HSE06 with spin-orbit coupling gives SnZnCu₂Te₂Se₂ (C2) a difference between the direct and fundamental band gaps (HSE06+SOC) of 0.00 eV and a HSE06 band gap reduction due to spin-orbit coupling of 0.15 eV. r²SCAN predicts that the (145̄0) surface of TaCa₃O₆ (R3̄) has a surface energy per unit area of 0.7 J/m2. r²SCAN+rVV10 predicts that InKSe₂ (Fdd2) has a crystal density of 4.13 g/cc and an E_coh of 3.31 eV per atom. r²SCAN predicts that MoTaTi (Cm) (spin-restricted) has a crystal density of 10.75 g/cc, an E_coh of 6.16 eV per atom and a total DOS at the Fermi energy of 1.282 per eV per atom. r²SCAN+rVV10 gives a neutral Mg monovacancy in Mg₂SeS (P4̄m2) a change in total cell magnetization due to one vacancy of 0.00 Bohr magnetons. r²SCAN gives Zr3Co8Cu (R-3m) (remark: the magnetic order is undecided) a maximum local magnetic moment of 1.62 Bohr magnetons, a magnetization of 0.00 T, an absolute DOS spin polarization at EF of 0.00 % and a magnetic energy difference ΔE = E_other − EFM (lowest-energy other order) of -1 meV per magnetic atom. r²SCAN gives Pt₃SrGe (P4/nmm) an average volume per atom of 19 Å³/atom. r²SCAN gives the (111) surface of W₇Ba₈N₂₄Se (P1) a surface energy per unit area of 0.7 J/m2. r²SCANh gives Mo₈Cu₁₅NaO₃₂ (C2) a heat of formation of -1.4 eV per atom. r²SCAN gives a S interstitial defect in Nb₃SiC (Cmcm) a change in total magnetization of the cell upon insertion of one S atom of 0.00 Bohr magnetons. r²SCAN predicts that Mg₂CsP₃O₁₀ (Pbcn) has a net spin moment of 0.0 μ_B/atom. r²SCAN predicts that Zn₅Pr₆ (Immm) has a crystal density of 6.54 g/cc, a signed distance to the hull of all other phases (positive above) of 43 meV per atom and a total DOS at the Fermi energy of 1.00 per eV per atom. HSE06 gives Ga₂Sr₃O₆ (P2₁) a theoretical band gap of 4.1 eV. r²SCAN predicts that defect chalcopyrite ZnGa2Se4 (I-4) has an average volume per atom of 24 Å³/atom. r²SCAN gives monoclinic AgO an elastic shear modulus of 20 GPa and an E-modulus of 55 GPa. HSE06 gives AlZn₂AgSe₄ (I4̄) a theoretical minimum direct energy gap of 2.14 eV. r²SCAN+rVV10 predicts that BiSiTe3 (R-3) has a heat of formation of -0.2 eV per atom. GGA-PBEsol predicts that Zn₃Mo₃N (Fd3̄m) has a compression modulus of 237 GPa. r²SCAN predicts that behierite (TaBO₄) has a separation between the self-trapped electron level and the bottom of the conduction band of 0.88 eV, an energy gain on self-trapping of an excess electron of 0.31 eV and a self-trapping energy EST of an electron polaron on a metal or metalloid atom of 0.31 eV. r²SCAN gives Rh5Ge2Si (Pbam) a crystal density of 10.32 g/cc, a signed distance to the hull of all other phases (positive above) of 19 meV per atom, an E_coh of 5.52 eV per atom and a total DOS at the Fermi energy of 0.58 per eV per atom. r²SCAN predicts that the (103) surface of Mo₇Ti (P4/mmm) has a surface energy per unit area of 3.3 J/m2. r²SCAN+rVV10 predicts that tetragonal CeC2 (I4/mmm) has an elastic shear modulus of 39 GPa and an E-modulus of 103 GPa. r²SCAN+rVV10 predicts that Rb2HgSnSe4 (I-42m) has a net spin moment of 0.0 μ_B/atom. r²SCAN+U gives MnPb₂TeO₆ (C2/m) a ⟨γ⟩_Wulff of 0.69 J/m2 and a flatness of the equilibrium crystal shape of 1.04. r²SCAN predicts that the (100) surface of Li2ZnGeTe4 (I-4) has a non-dissociative H₂ adsorption energy with the r2SCAN functional of -0.22 eV. r²SCAN gives the (111) surface of Ta2NbB2 (P4/mbm) a surface energy per unit area of 3.3 J/m2. vdW-DF-cx predicts that YFeSi (P4/nmm) has a crystal density of 5.56 g/cc, a signed distance to the hull of all other phases (positive above) of -38 meV per atom and a total DOS at the Fermi energy of 0.91 per eV per atom. r²SCAN+rVV10 predicts that Bi₂Tl₄Cs (P4₂/mnm) has a crystal density of 9.14 g/cc, a signed distance to the hull of all other phases (positive above) of 37 meV per atom, an E_coh of 2.34 eV per atom and a total DOS at the Fermi energy of 0.38 per eV per atom. r²SCAN predicts that C15 Be₂Cu has a crystal density of 5.11 g/cc, an E_coh of 3.98 eV per atom and a total DOS at the Fermi energy of 0.143 per eV per atom. r²SCAN predicts that the (310) surface of Sn₂Ni₄Ca (I4/mcm) (spin-restricted) has a surface energy per unit area of 1.2 J/m2. r²SCAN predicts that the (001) surface of Al₁₂Li (I4/mmm) (slab: large) has a ΔE_O* (r2SCAN) of -1.876 eV. r²SCAN gives Ta₁₂SnCa₇O₃₈ (R3) a high-frequency dielectric constant ε∞ (r2SCAN) of 4.22.